Calculated properties

Crystal  Case  Theory  Remark  Initial-state O 1s core-level shift (CLS) from the mean O binding energy in the defect-free film [eV]  Defect-induced initial-state shift in the O 1s binding energy of the same atom [eV]
gallium zinc oxide (amorphous, 1 Ga per 5 Zn)  O atom (neighbours Zn at 1.92 Å (which has 4 O), Zn at 1.95 Å (4 O), Zn at 2.05 Å (3 O), Zn at 2.05 Å (4 O); 3.59 Å from the defect) at an O vacancy holding one H (charge -1; as H on metal; the missing O was bonded to 4 Zn; nearest metals Zn at 1.9 Å, Zn at 2.0 Å, Zn at 2.1 Å, Zn at 2.2 Å and Zn at 3.4 Å)  r2SCAN  not checked against measurements; a learned potential made the glass; it may ionize in a larger cell; metals trap two of the electrons, and in HSE06 such forms are almost never as stable as charge +1; without the cell's charged background, about 0.2 eV higher per unit of positive charge; with the core hole its sign may differ  -0.19  -0.46
gallium zinc oxide (amorphous, 2 Ga per 1 Zn)  O atom (bonded to 2 Ga and 1 Zn; 3.16 Å from the defect) at interstitial H (charge -1; as a hydroxyl; nearest metals Ga at 2.5 Å, Zn at 2.5 Å, Zn at 2.5 Å, Ga at 3.0 Å and Ga at 3.0 Å)  r2SCAN  not checked against measurements; a learned potential made the glass; metals trap two of the electrons; includes a lasting rearrangement of the glass; without the cell's charged background, about 0.2 eV higher per unit of positive charge; with the core hole its sign may differ  0.32  -0.19
indium zinc oxide (amorphous, 5 In per 1 Zn)  O atom (bonded to 3 In and 1 Zn; 3.99 Å from the defect) at an O vacancy (charge 0; the missing O was bonded to 3 In; nearest metals In at 1.8 Å, In at 1.9 Å, In at 2.4 Å, Zn at 3.0 Å and In at 3.8 Å)  r2SCAN  not checked against measurements; a learned potential made the glass; with the core hole its sign may differ  -0.06  0.00